- Sc2AlGaN4 (space group P-1), P-1 ordering, 80% unlike pairs: DFT (PBEsol) (remark: doubtful: it includes the strain energy of another functional's geometry) energy relative to the Cm ordering 2.530 meV/atom
- ordered HgS0.5Se0.5 (space group Pmn21): PET-OMat-S (machine-learned potential) energy relative to the Cm ordering -0.502 meV/atom
- ordered Sn0.625Ge0.375O (space group P4mm), P4mm ordering, 17% unlike pairs: SevenNet-l3i5 (machine-learned potential) (remark: doubtful: it includes the strain energy of another functional's geometry) energy relative to the Cm ordering 2.573 meV/atom
- HfTaC2 (space group C2/m), P4/mmm atomic arrangement: PET-OMAD-S (machine-learned potential) energy relative to the Cm ordering 13.71 meV/atom
- Ge2BiSbTe5 (space group P1), P1 order with 33% unlike pairs: rVV10 (remark: doubtful: it includes the strain energy of another functional's geometry) energy relative to the Cm ordering 0.747 meV/atom
- ordered Sn0.125Ge0.125Si0.75 (space group P1), P1 ordering, 56% unlike pairs: DFT (PBEsol) (remark: doubtful: it includes the strain energy of another functional's geometry) energy relative to the Cm ordering 1.390 meV/atom
- AlGa3As2Sb2 (space group P1), P1 ordering, 46% unlike pairs: DFT (PBE) energy relative to the Cm ordering -7.806 meV/atom
- In2GaAlN4 (space group P1), P1 ordering, 56% unlike pairs: GFN1-xTB (tight binding) energy relative to the Cm ordering 0.121 meV/atom
- ordered W0.5Mo0.5N (space group Pnnm): AM05 (remark: doubtful: it includes the strain energy of another functional's geometry) energy relative to the Cm ordering 4.960 meV/atom
- Li3PSeS3 (space group Aem2): RPBE (remark: doubtful: it includes the strain energy of another functional's geometry) energy relative to the Cm ordering 0.682 meV/atom
- YScN2 (space group C2/m): rev-vdW-DF2 (remark: doubtful: it includes the strain energy of another functional's geometry) energy relative to the Cm ordering -3.248 meV/atom
- ordered PtSe0.5Te1.5 (space group P-1): WC (remark: doubtful: it includes the strain energy of another functional's geometry) energy relative to the Cm ordering 1.530 meV/atom
- ZnCd3S3Se (space group P1), P1 ordering, 42% unlike pairs: DFT-LDA (remark: doubtful: it includes the strain energy of another functional's geometry) energy relative to the Cm ordering -6.361 meV/atom
- AlGaAs2 (space group Pmc21): PET-MAD-S 1.6+D3(BJ) (machine-learned potential) energy relative to the Cm ordering 0.526 meV/atom
- CoCu (space group C2/m), R-3m atomic arrangement: EAM (force field) energy relative to the Cm ordering 2.882 meV/atom
- Ge2Sb2Te5 (GST-225) (space group P1), P1 ordering, 44% unlike pairs: DFT (PBE) energy relative to the Cm ordering -0.575 meV/atom
- InGaAlAs3 (space group Pmn21): PBE+D3(BJ) (remark: doubtful: it includes the strain energy of another functional's geometry) energy relative to the Cm ordering 8.170 meV/atom
- ordered WSe1.5S0.5 (space group R3m): PET-OMAD-S (machine-learned potential) (remark: doubtful: it includes the strain energy of another functional's geometry) energy relative to the Cm ordering 0.761 meV/atom
- Ga4PAs2Sb (space group P1), P1 ordering, 60% unlike pairs: GFN1-xTB (tight binding) energy relative to the Cm ordering -0.810 meV/atom
- CdTaVO6 (space group P-1), P-1 ordering, 67% unlike pairs: DFT (PBEsol) energy relative to the Cm ordering -9.208 meV/atom
- ordered Sc0.5Al0.5N (space group R-3m): PET-OMat-S+D3(BJ) (machine-learned potential) energy relative to the Cm ordering -29.79 meV/atom
- ordered MgBr0.5Cl1.5 (space group P-1): PBE+D3(BJ) energy relative to the Cm ordering -1.010 meV/atom
- TaNbC2 (space group C2/m), C2/m order: revPBE (remark: doubtful: it includes the strain energy of another functional's geometry) energy relative to the Cm ordering 0.613 meV/atom